Computed values

Q: What does r2SCAN + T-matrix and Boltzmann transport give for a substitutional Cl impurity at the O site in monoclinic gallium sesquioxide (threefold (two octahedral Ga neighbors) O site, charge +1, no free-carrier scattering, 1e20 defects/cm³, 300 K, relaxation-time approximation) (remark: this method missed its lab check on dopants that give free carriers; the defect's scattering is probably a little low)?
A: The frequency below which phonons carry 50% of the heat is 2.1 THz and the phonon mean free path at 50% cumulative thermal conductivity is 87 nm.

Q: What does HSE06 (partly with r2SCAN force constants) + T-matrix and Boltzmann transport give for Fe on Ga's site in zinc-blende GaAs (F-43m) (neutral, 5 unpaired electrons, 1e20 defects/cm³, 300 K, relaxation-time approximation) (remark: the same calculation in r2SCAN missed its lab check; leaves out scattering by the defect's spin or reorientation; the change in the bonds probably reaches beyond the atoms calculated)?
A: The frequency below which phonons carry 50% of the heat is 1.7 THz and the phonon mean free path at 50% cumulative thermal conductivity is 180 nm.